Calculated properties

[r2SCAN+rVV10] a free-standing (101) film of 10 cation layers cut from tetragonal (P42/nmc) Hf0.5Zr0.5O2, indexed on a 3.6 × 3.6 × 5.2 Å cell, Hf and Zr in alternate planes, bare (remark: not checked against measurements): d_1,2 (cation layers numbered from the surface, mean of both surfaces) = 2.890 Å, d_2,3 (cation layers numbered from the surface, mean of both surfaces) = 2.939 Å, d_3,4 (cation layers numbered from the surface, mean of both surfaces) = 2.942 Å, d_4,5 (cation layers numbered from the surface, mean of both surfaces) = 2.946 Å, d_5,6 (cation layers numbered from the surface, mean of both surfaces) = 2.948 Å